Calculated properties

1. otherwise H-terminated Si(001)-2×1, band of the rock of CH3 bonded to Si (mixed with the wag of SiH2 bonded to C and Ge; Si-C stretch of CH3 bonded to Si; the lower in wavenumber of 2 such; one mode per cell) at the reacting site after the step SiH3CH3(g) → SiH2CH3* + H* (at the two atoms of one dimer (bare Ge and bare Ge)), computational cell 2.4 nm² in area: GGA-PBEsol (remark: the product may have lower forms) harmonic vibrational frequency 640 cm-1
2. α-quartz SiO2 in P3221, C on Si's site next to interstitial Li, charge +1, C2 symmetry, local vibrational mode: the highest of 3, in a phonon gap: RPBE at r2SCAN's lattice (remark: its lab check passed, but had no case like this) harmonic frequency 935 cm-1
3. β-Si3N4(0001) with 6.0 NH2 and 6.0 NH per nm², band of the antisymmetric deformation of CH3 bonded to Si (4 modes per cell) at the reacting site after the step N-H* + SiMe2(NMe2)2 → N-SiMe2(NMe2)* + HNMe2, 1.5 nm² cell: r2SCAN+rVV10 (remark: such values missed their lab check in r2SCAN+rVV10; the product may have lower forms) harmonic freq. (intensity-weighted avg.) 1453 cm-1, harmonic frequency with H replaced by D 1045 cm-1
4. monoclinic HfO2 in P21/c, C on O's site next to Ti on Hf's site, charge +4, at a 3-fold site of O, C1 symmetry, local vibrational mode: the 3rd highest of 3: r²SCAN (remark: its lab check passed, but had no case like this; may lie within the host's longitudinal optical band) harmonic frequency 837 cm-1, harmonic frequency with ¹³C substituted for ¹²C at the defect C atom 833 cm-1
5. 4H-SiC in P63mc, C on Si's site next to interstitial O, 4H polytype, charge 0, C1 symmetry, local vibrational mode: the 3rd highest of 6, mostly of atoms other than the defect's O and C, in a phonon gap: RPBE at r2SCAN's lattice (remark: its lab check passed, but had no case like this) harmonic frequency 695 cm-1
6. hydroxylated α-Al2O3(0001), with 15.3 bridging OH per nm², band of the O-H stretch of weakly hydrogen-bonded OH bonded to two Al (3 modes per cell) at the reacting site before the step O-H* + O-HfCl3* → (O)2HfCl2* + HCl (earlier: HfCl4 binds at O-H and loses Cl as HCl), 1.4 nm² cell: r2SCAN+rVV10 (remark: such values missed their lab check in r2SCAN+rVV10) harmonic freq. (intensity-weighted avg.) 3723 cm-1, harmonic frequency with H replaced by D 2711 cm-1
7. diamond-cubic Ge in Fd-3m, Ga on Ge's site next to P on Ge's site, at the measured lattice, charge 0, C3v symmetry, local vibrational mode: the highest of 2, 2-fold degenerate: r²SCAN harmonic frequency 339 cm-1, harmonic frequency calculated in the 64-atom host supercell with one k-point 342 cm-1